Simulation summary

L12 GaFe₃, FM spin arrangement
functional: DFT-LDA
density of states N(E) averaged over approximately EF ± 0.4 eV: 0.757 states/eV per atom
near-EF spin polarization: -15.63 %
largest atomic spin magnetic moment: 2.222 μB
lab value: GaFe3 (Fm-3m): ordered moment = 2.18 μB (for Fe, 298 K, site D)

clinopyroxene CoCaSi₂O₆, spin-unpolarized
functional: GGA-PBEsol
remark: doubtful
energy relative to the ferromagnetically initialized state: 728.4 meV per Co atom

ordered CuGa₀.₅Al₀.₅O₂ in C2/m, -1.5% equibiaxial strain in (001)
functional: GGA-PBE
remark: doubtful
avg. in-plane stress (+ = tension): -5.636 GPa

Li₂NaSb in Fm3̄m
functional: SCAN
formation energy from the elements: -0.65 eV/atom

TiYO₂S in P4/mmm
functional: MACE-MPA-0 (machine-learned potential)
mean atomic volume: 14.6 A^3/atom

open-framework silicon (Si24) in Cmcm, -1.5% equibiaxial strain in (100)
functional: GGA-PBE
hole effective mass (harmonic mean over directions): 0.300 m_0
strain energy per atom: 6.063 meV atom⁻¹
avg. in-plane stress (+ = tension): -2.981 GPa
lab value: unstrained Si (Fd-3m): hole mass = 0.49 m_e (300 K)

LuRh₂Mn in Fm3̄m
functional: vdW-DF-C09
density of states N(E) averaged over approximately EF ± 0.2 eV: 0.457 states/eV per atom
average Fermi velocity: 3.095 10⁵ m/s
near-EF spin polarization: 44.29 %
largest atomic spin magnetic moment: 3.641 μB

Hf₂BiKO₆ in Pmm2, +1.5% [100] uniaxial strain
functional: GGA-PBEsol
d_max from O to its first coordination shell: 2.733 Å
average Poisson strain: -0.318 %

hcp lanthanum in P6₃/mmc, +1% equibiaxial strain in (0001)
functional: GGA-PBE
remark: doubtful
strain energy per atom: 1.040 meV atom⁻¹

Sb₂SeTe₂, sheet, uniaxial ε = +3% along the shortest lattice translation
functional: GGA-PBEsol
electron band mass: 0.10 m_0

VWN₂ in P6₃/mmc, +2.4% [112̄0] uniaxial strain
functional: GGA-PBE
length of lattice vector a: 2.805 Å
unit-cell edge length c: 11.10 Å
theoretical density: 11.38 g/cm³
mean NN distance: 2.102 Å
shortest N–X distance (X in the first shell): 2.071 Å
d_max from N to its first coordination shell: 2.201 Å

sulfur in P3₂21
functional: r²SCAN
remark: doubtful: it relaxed to a cell whose proportions differ from the given one's by over 8%
hole effective mass (harmonic mean over directions): 1.091 m_0